Simulation summary

DFT (PBE) gives ScMgAl in P$\bar{6}$2m a formation energy of -0.2 eV/atom.

DFT (PBE) predicts that ScBe2 in P6/mmm has a formation energy of 0.0 eV/atom.

DFT (PBE) gives CeTi$_2$B$_6$ in P6/mmm a formation energy of -0.9 eV/atom.

HSE06 hybrid DFT predicts that K$_3$SbO$_4$ in P2/c has a formation energy of -1.5 eV/atom.

r2SCAN meta-GGA gives LiZnBO3 in Cc a formation energy of -2.3 eV/atom.

r2SCAN meta-GGA predicts that Fe4Co3Ir in Im-3m has a formation energy of -0.2 eV/atom.

vdW-DF-cx predicts that RhTeI in P63mc has a formation energy of -0.3 eV/atom.

r2SCAN meta-GGA predicts that Re$_3$B in Cmcm (no spin) has a formation energy of -0.2 eV/atom.